Computed values

Our DFT code (PBE) gives Ti Σ7(21-30) with Ni a boundary energy of 0.228 J/m², a segregation energy of -0.911 eV per solute, a segregation energy of the least bound solute of -0.911 eV and a boundary expansion of 0.289 Å. VASP (PBEsol) predicts that the boron-decorated Σ5(210) boundary of tungsten has a boundary energy of -0.789 J/m², a work of separation of 6.34 J/m², an embrittling potency of -1.12 eV per solute and a segregation energy of the least bound solute of -4.79 eV. VASP (PBEsol) predicts that the molybdenum Σ3(111) CSL boundary decorated with two atoms of boron has a boundary energy of -0.658 J/m², an embrittling potency of -0.527 eV per solute and a boundary expansion of 0.582 Å. Our DFT code (PBE) predicts that a Σ7(21-30) titanium bicrystal with Ru solute at the interface has a boundary energy of 0.158 J/m², a segregation energy of -1.07 eV per solute, a segregation energy of the least bound solute of -1.07 eV and a boundary expansion of 0.411 Å. VASP (PBEsol) predicts that Zr Σ7(21-30) with Au and Pt has a boundary energy of -0.287 J/m², a segregation energy of -1.09 eV per solute and a boundary expansion of 0.651 Å. Our DFT code (PBE) predicts that the Σ7(21-30) GB in Ru with co-segregated B and Y has a boundary energy of -0.740 J/m², an embrittling potency of 0.668 eV per solute and a boundary expansion of 1.14 Å. Our DFT code (PBE) predicts that the hafnium-decorated Σ5(310) boundary of gold has a boundary energy of 0.177 J/m², a work of separation of 1.57 J/m², a segregation energy of the least bound solute of -0.392 eV and a boundary expansion of 1.15 Å.